Simulation summary

Y2O3 in P-421c, (001) surface, 5.9 Å film | optB88-vdW (remark: doubtful: it includes the strain energy of another functional's geometry) | E_surf 1.44 J/m2 [experiment: Y2O3 (cubic, Ia-3): mean surface energy 1.66 J/m² (surface enthalpy)]
(100) ScGaO3 surface in C2/m, no. 12, thickness t = 12.5 Å | PBEsol | E_surf 0.61 J/m2
ScAlN2 in P3m1, (11-20) surface, 5.0 Å film | PET-OMAD-S (machine-learned potential) | E_surf 1.66 J/m2
(110) Sc2AlN3 surface in I4/mmm, no. 139, thickness t = 6.6 Å | rev-vdW-DF2 (remark: doubtful: it includes the strain energy of another functional's geometry) | E_surf 1.31 J/m2
Ta3N5 in Cmcm, (001) surface, 5.1 Å film | PET-OMat-S (machine-learned potential) | E_surf 1.79 J/m2
Cd5STe4 in R3m, (11-20) surface, 9.2 Å film | PBE+D3 (remark: doubtful: it includes the strain energy of another functional's geometry) | E_surf 0.32 J/m2
(010) TaNbP2 surface in Pc, no. 7, thickness t = 4.7 Å | MACE-MPA-0+D3(BJ) (machine-learned potential) | E_surf 2.63 J/m2
(110) cubic CdS surface in F-43m, no. 216, thickness t = 18.7 Å | RPBE (remark: doubtful: it includes the strain energy of another functional's geometry) | E_surf 0.26 J/m2
(11-20) SnAl2 surface in P6222, no. 180, thickness t = 11.2 Å | PBE+D3(BJ) (remark: doubtful: it includes the strain energy of another functional's geometry) | E_surf 0.74 J/m2
(100) Nb3B2 surface in P4/mbm, no. 127, thickness t = 9.3 Å | PBEsol (remark: doubtful: it includes the strain energy of another functional's geometry) | E_surf 3.41 J/m2
(100) Au5CuSn6 surface in C2/m, no. 12, thickness t = 19.8 Å | r²SCAN (remark: doubtful: it includes the strain energy of another functional's geometry) | E_surf 0.68 J/m2
α-LiAlO2 in R-3m, (11-20) surface, 5.7 Å film | PBEsol (remark: doubtful: it includes the strain energy of another functional's geometry) | E_surf 2.07 J/m2
(110) TiCo2Al surface in P4/mmm, no. 123, thickness t = 4.2 Å | PET-OMat-S (machine-learned potential) | E_surf 1.90 J/m2
(100) Cu2TlSe2 surface in I4/mmm, no. 139, thickness t = 3.8 Å | BLYP (remark: doubtful: it includes the strain energy of another functional's geometry) | E_surf 0.03 J/m2
(010) Li2SbNbO6 surface in Amm2, no. 38, thickness t = 10.0 Å | MACE-MPA-0 (machine-learned potential) | E_surf 0.20 J/m2
(11-20) Ni2Cu5 surface in R-3m, no. 166, thickness t = 3.8 Å | EAM (force field) | E_surf 2.57 J/m2